Task: estimate the PBEsol ΔSCF on r2SCAN geometries result for a Ta atom (bonded to 1 O at 2.07 Å, 5 N at 2.16 to 2.33 Å and 1 Ta at 2.84 Å; bonded to the added O; 1.7 Å into the electrode from the electrode's outer plane) at interstitial O (3.2 Å into the electrode from the electrode's outer plane) in a stack of amorphous HfO2 layer between (001)-oriented TaN electrodes with an additional 4.8 oxygen atoms per square nanometre (remark: atoms' shifts narrowly missed their lab check; one small model of the interface; the stack has a lower, rebuilt form; includes a wider rearrangement of the stack).
Answer: E_B^F(Ta 4f, solid) − E_B^V(Ta 4f, TaF5 gas) -11.65 eV, shift in the tantalum 4f binding energy from its average in the interior of the electrode in the structure without the defect -0.26 eV, Ta 4f ΔBE (initial-state part, ref. mean BE inside the electrode without the defect) -0.31 eV and screening term of ΔBE(Ta 4f) vs. avg. BE inside the electrode without the defect 0.05 eV